Formula  Space group  Functional  Theoretical band-gap energy [eV]
BaI6MgNa2  No. 7  HSE  4.4
CdI2O  No. 14  r2SCAN+rVV10  2.6
AsMgNi  No. 62  r²SCAN  0.0
Al10MgO16  No. 160  HSE  6.6
Cs2Na2Tc2O3(PO4)2  R32  HSE  3.0
NbNiO5Y  No. 14  r2SCAN+U  2.6
O11Y2Zr4  No. 12  HSE  5.1
CO8Se2Zr6  No. 164  HSE  1.3